{"compound": "underdense amorphous InGaZnO₄ of density 4.75 g/cm³", "system": "Ga atom (bonded to 4 O; 2.81 Å from the defect) at interstitial H (charge -1; as H on metal; nearest metals Ga at 1.6 Å, Ga at 2.0 Å, Ga at 2.8 Å, Zn at 3.3 Å and In at 3.4 Å)", "method": "LAK on r²SCAN geometries", "remark": "such values missed their lab check; a learned potential made the glass; usually not the lowest form at this charge", "gallium-71 quadrupolar coupling C_Q [MHz]": -19.0}
{"compound": "amorphous In-Ga oxide (In:Ga = 1:2)", "system": "Ga atom (bonded to 5 O; to 6 O without the defect; 2.24 Å from the defect) at an O vacancy holding one H (charge +1; as H on metal; the missing O was bonded to 4 Ga; nearest metals Ga at 1.8 Å, Ga at 2.0 Å, Ga at 2.2 Å, Ga at 2.2 Å and Ga at 3.3 Å)", "method": "HSE06 on r²SCAN geometries", "remark": "such values missed their lab check; a learned potential made the glass", "gallium-71 quadrupolar coupling C_Q [MHz]": 21.1}
{"compound": "amorphous multicomponent oxide with In, Ga and Zn cations in a mole ratio of 1:2:1", "system": "Ga atom (bonded to 4 O at 1.82 to 1.91 Å) (the higher in coupling of 2 such), undefected host, quenched structure no. 1", "method": "r²SCAN with semicore states", "remark": "such values missed their lab check; a learned potential made the glass", "gallium-71 quadrupolar coupling C_Q [MHz]": 23.2}
{"compound": "amorphous multicomponent oxide with In, Ga and Zn cations in a mole ratio of 1:3:2", "system": "Ga atom (bonded to 4 O; 3.54 Å from the defect) at interstitial H (charge -1; as H on metal; nearest metals Zn at 1.6 Å, In at 2.1 Å, Ga at 2.4 Å, Ga at 3.1 Å and Ga at 3.2 Å)", "method": "HSE06 on r²SCAN geometries", "remark": "such values missed their lab check; a learned potential made the glass; usually not the lowest form at this charge; includes a lasting rearrangement of the glass", "gallium-71 quadrupolar coupling C_Q [MHz]": -15.6}
{"compound": "amorphous multicomponent oxide with In, Ga and Zn cations in a mole ratio of 5:1:6", "system": "Ga atom (bonded to 4 O; 3.50 Å from the defect) at an O vacancy holding two H (charge 0; as two H on metals; the missing O was bonded to 3 In; nearest metals In at 2.0 Å, In at 2.4 Å, In at 2.5 Å, In at 2.6 Å and In at 3.1 Å)", "method": "LAK on r²SCAN geometries", "remark": "such values missed their lab check; a learned potential made the glass; includes a lasting rearrangement of the glass", "gallium-71 quadrupolar coupling C_Q [MHz]": 18.3}
{"compound": "Ga₂O₃ in the amorphous state", "system": "Ga atom (bonded to 4 O; 3.52 Å from the defect) at interstitial H (charge -1; as a hydroxyl; nearest metals Ga at 2.6 Å, Ga at 2.6 Å, Ga at 2.8 Å, Ga at 2.9 Å and Ga at 3.1 Å)", "method": "HSE06 on r²SCAN geometries", "remark": "such values missed their lab check; a learned potential made the glass; metals trap two of the electrons, and in HSE06 such forms are almost never as stable as charge +1; includes a lasting rearrangement of the glass", "gallium-71 quadrupolar coupling C_Q [MHz]": -8.8}
{"compound": "amorphous Ga-Zn oxide (Ga:Zn = 5:1)", "system": "Ga atom (bonded to 5 O at 1.79 to 2.22 Å), defect-free, quenched sample 1", "method": "LAK on r²SCAN geometries", "remark": "such values missed their lab check; a learned potential made the glass; the sign means little, as η is near 1", "gallium-71 quadrupolar coupling C_Q [MHz]": 24.7}
{"compound": "amorphous multicomponent oxide with In, Ga and Zn cations in a mole ratio of 2:1:2", "system": "Ga atom (bonded to 4 O; 3.35 Å from the defect) at an O vacancy holding one H (charge -1; as H on metal; the missing O was bonded to 3 In and 1 Ga; nearest metals Ga at 1.6 Å, In at 2.2 Å, In at 2.4 Å, In at 2.5 Å and Ga at 3.4 Å)", "method": "LAK on r²SCAN geometries", "remark": "such values missed their lab check; a learned potential made the glass; it may ionize in a larger cell; metals trap two of the electrons, and in HSE06 such forms are almost never as stable as charge +1; includes a lasting rearrangement of the glass", "gallium-71 quadrupolar coupling C_Q [MHz]": 21.3}
{"compound": "amorphous multicomponent oxide with In, Ga and Zn cations in a mole ratio of 2:1:3", "system": "Ga atom (neighbours O at 1.83, 1.85 and 1.85 Å; H at 1.68 Å; nearest metal In at 3.04 Å; 1.68 Å from the defect) at an O vacancy holding one H (charge +1; as H on metal; the missing O was bonded to 1 In, 1 Ga and 2 Zn; nearest metals Ga at 1.8 Å, Zn at 2.0 Å, Zn at 2.4 Å, In at 2.6 Å and Zn at 3.5 Å)", "method": "HSE06 on r²SCAN geometries", "remark": "such values missed their lab check; a learned potential made the glass", "gallium-71 quadrupolar coupling C_Q [MHz]": -10.0, "electric field gradient asymmetry parameter": 0.53}
{"compound": "amorphous multicomponent oxide with In, Ga and Zn cations in a mole ratio of 1:4:1", "system": "Ga atom (bonded to 5 O; 3.44 Å from the defect) at interstitial H (charge -1; as H on metal; nearest metals Zn at 1.6 Å, Ga at 1.8 Å, Ga at 2.7 Å, Ga at 3.4 Å and Ga at 3.4 Å)", "method": "LAK on r²SCAN geometries", "remark": "such values missed their lab check; a learned potential made the glass; usually not the lowest form at this charge", "gallium-71 quadrupolar coupling C_Q [MHz]": 11.7}
{"compound": "amorphous multicomponent oxide with In, Ga and Zn cations in a mole ratio of 1:3:6", "system": "Ga atom (bonded to 4 O at 1.80 to 1.87 Å) (the highest in coupling of 4 such), undefected host, quenched structure no. 3", "method": "r²SCAN with semicore states", "remark": "such values missed their lab check; a learned potential made the glass", "gallium-71 quadrupolar coupling C_Q [MHz]": 21.3}
{"compound": "amorphous In-Ga oxide (In:Ga = 2:1)", "system": "Ga atom (bonded to 5 O at 1.86 to 2.00 Å), defect-free, quenched sample 2", "method": "HSE06 on r²SCAN geometries", "remark": "such values missed their lab check; a learned potential made the glass", "gallium-71 quadrupolar coupling C_Q [MHz]": 9.4}
{"compound": "amorphous Ga-Zn oxide (Ga:Zn = 1:5)", "system": "Ga atom (bonded to 4 O; 3.85 Å from the defect) at an O vacancy (charge 0; the missing O was bonded to 4 Zn; nearest metals Zn at 1.6 Å, Zn at 1.7 Å, Zn at 1.7 Å, Zn at 1.9 Å and Zn at 3.7 Å)", "method": "r²SCAN", "remark": "such values missed their lab check; a learned potential made the glass", "gallium-71 quadrupolar coupling C_Q [MHz]": 29.9, "electric field gradient asymmetry parameter": 0.63}
{"compound": "amorphous multicomponent oxide with In, Ga and Zn cations in a mole ratio of 4:1:1", "system": "Ga atom (bonded to 4 O; to 5 O without the defect; 2.85 Å from the defect) at interstitial H (charge +1; as a hydroxyl; nearest metals Ga at 2.4 Å, In at 2.7 Å, In at 2.7 Å, Ga at 2.9 Å and Ga at 3.1 Å)", "method": "HSE06 on r²SCAN geometries", "remark": "such values missed their lab check; a learned potential made the glass", "gallium-71 quadrupolar coupling C_Q [MHz]": 18.7}
{"compound": "amorphous In-Ga oxide (In:Ga = 3:1)", "system": "Ga atom (bonded to 4 O; 3.94 Å from the defect) at an O vacancy holding one H (charge +1; as H on metal; the missing O was bonded to 4 In; nearest metals In at 2.0 Å, In at 2.4 Å, In at 2.5 Å, In at 2.6 Å and In at 3.2 Å)", "method": "r²SCAN", "remark": "such values missed their lab check; a learned potential made the glass", "gallium-71 quadrupolar coupling C_Q [MHz]": -16.1, "electric field gradient asymmetry parameter": 0.57}
{"compound": "amorphous In-Ga-Zn oxide (In:Ga:Zn = 2:2:1)", "system": "Ga atom (bonded to 4 O at 1.82 to 1.87 Å) (the lower in coupling of 2 such), defect-free, quenched sample 8", "method": "LAK on r²SCAN geometries", "remark": "such values missed their lab check; a learned potential made the glass", "gallium-71 quadrupolar coupling C_Q [MHz]": 17.1}
{"compound": "amorphous In-Ga-Zn oxide (In:Ga:Zn = 4:2:3)", "system": "Ga atom (bonded to 5 O; 3.87 Å from the defect) at an O vacancy holding two H (charge 0; as two H on metals; the missing O was bonded to 3 In and 1 Zn; nearest metals Zn at 2.1 Å, In at 2.2 Å, In at 2.3 Å, In at 2.5 Å and Zn at 3.1 Å)", "method": "HSE06 on r²SCAN geometries", "remark": "such values missed their lab check; a learned potential made the glass", "gallium-71 quadrupolar coupling C_Q [MHz]": 8.9}
{"compound": "amorphous multicomponent oxide with In, Ga and Zn cations in a mole ratio of 2:1:1", "system": "Ga atom (bonded to 5 O at 1.83 to 2.23 Å), undefected host, quenched structure no. 3", "method": "r²SCAN with semicore states", "remark": "such values missed their lab check; a learned potential made the glass", "gallium-71 quadrupolar coupling C_Q [MHz]": 14.4}
{"compound": "amorphous In-Ga-Zn oxide (In:Ga:Zn = 3:1:1)", "system": "Ga atom (bonded to 6 O at 1.86 to 2.16 Å), defect-free, quenched sample 1", "method": "r²SCAN with semicore states", "remark": "such values missed their lab check; a learned potential made the glass", "gallium-71 quadrupolar coupling C_Q [MHz]": -27.1}
{"compound": "amorphous In-Ga-Zn oxide (In:Ga:Zn = 1:1:4)", "system": "Ga atom (bonded to 4 O; 3.53 Å from the defect) at interstitial H (charge -1; as a hydroxyl; nearest metals Zn at 2.2 Å, Zn at 2.7 Å, In at 2.7 Å, Zn at 2.7 Å and Zn at 2.8 Å)", "method": "r²SCAN", "remark": "such values missed their lab check; a learned potential made the glass; it may ionize in a larger cell; metals trap two of the electrons, and in HSE06 such forms are almost never as stable as charge +1", "gallium-71 quadrupolar coupling C_Q [MHz]": 15.0, "electric field gradient asymmetry parameter": 0.80}
{"compound": "Ga-Zn-O in the amorphous phase (Ga:Zn at. ratio 1:2)", "system": "Ga atom (bonded to 4 O; 3.85 Å from the defect) at an O vacancy holding two H (charge 0; as two H on metals; the missing O was bonded to 1 Ga and 3 Zn; nearest metals Zn at 1.6 Å, Ga at 1.9 Å, Zn at 1.9 Å, Zn at 3.0 Å and Zn at 3.2 Å)", "method": "r²SCAN", "remark": "such values missed their lab check; a learned potential made the glass", "gallium-71 quadrupolar coupling C_Q [MHz]": 12.7, "electric field gradient asymmetry parameter": 0.36}
{"compound": "Ga-Zn-O in the amorphous phase (Ga:Zn at. ratio 2:1)", "system": "Ga atom (bonded to 4 O at 1.80 to 1.87 Å), undefected host, quenched structure no. 2", "method": "r²SCAN with semicore states", "remark": "such values missed their lab check; a learned potential made the glass", "gallium-71 quadrupolar coupling C_Q [MHz]": -16.4}
{"compound": "amorphous multicomponent oxide with In, Ga and Zn cations in a mole ratio of 10:1:1", "system": "Ga atom (bonded to 4 O; 3.46 Å from the defect) at interstitial H (charge -1; as a hydroxyl; nearest metals Ga at 2.4 Å, In at 2.4 Å, Zn at 2.6 Å, In at 2.8 Å and In at 3.1 Å)", "method": "HSE06 on r²SCAN geometries", "remark": "such values missed their lab check; a learned potential made the glass; metals trap two of the electrons, and in HSE06 such forms are almost never as stable as charge +1; includes a lasting rearrangement of the glass; the sign means little, as η is near 1", "gallium-71 quadrupolar coupling C_Q [MHz]": -17.3}
{"compound": "In-Ga-O in the amorphous phase (In:Ga at. ratio 1:1)", "system": "Ga atom (bonded to 5 O; 3.51 Å from the defect) at an O vacancy (charge 0; the missing O was bonded to 3 In and 1 Ga; nearest metals Ga at 1.7 Å, In at 2.0 Å, In at 2.5 Å, In at 2.7 Å and In at 3.2 Å)", "method": "HSE06 on r²SCAN geometries", "remark": "such values missed their lab check; a learned potential made the glass; it may ionize in a larger cell", "gallium-71 quadrupolar coupling C_Q [MHz]": 18.7}